First-principles data

CaNb2O6 [P-31m] by r2SCAN -> average atomic basin volume of calcium from Bader analysis 12.4 Å³, average atomic basin volume of niobium from Bader analysis 8.9 Å³, average atomic basin volume of oxygen from Bader analysis 14.9 Å³
InAg₂ [I4/mmm, tetragonal] by r2SCAN -> ⟨q_Bader⟩(Ag) -0.18 e, ⟨q_Bader⟩(In) 0.36 e
ordered Ba₀.₂₅Ca₀.₇₅Au [P4/mmm, tetragonal] by r2SCAN -> ω_p 4.97 eV, rms electron group velocity at E_F 6.19 ×10⁵ m/s, product of electrical resistivity ρ and carrier mean free path λ 13.0 ×10⁻¹⁶ Ω m², minimum plasma frequency 4.88 eV, highest plasma frequency ω_p in any direction 5.02 eV, ρλ along the most favorable axis 12.8 ×10⁻¹⁶ Ω m²
NpTlK₂O₅ [Immm, orthorhombic] by r2SCAN -> E_form -2.2 eV per atom
Pd₄Sr₃Ge₂ [C2/m, monoclinic] by r2SCAN -> minimum palladium–germanium bond distance d_min 2.48 angstrom, minimum strontium–palladium bond distance d_min 3.07 angstrom
Ir₂Li₆Ge [R3̄m, rhombohedral] by r2SCAN -> V/N 13 A^3/atom
Pd₂Mg₃Sc₃ [P6̄2m, hexagonal] by r2SCAN -> ε_1 at 633 nm -10, imaginary permittivity ε″ at 633 nm 14
GaMn₃Ti₄ [P4/mmm, tetragonal] by r2SCAN -> g(E_F) 0.49 per eV per atom